First-principles data

When triclinic Zn2SnSiSb2P2 (P1, No. 1) is calculated with MS-B86bl, the excess enthalpy over a mechanical mixture of I-4 Zn2SnSiP4 and I-4 Zn2SnSiSb4 is 32.54 meV atom⁻¹.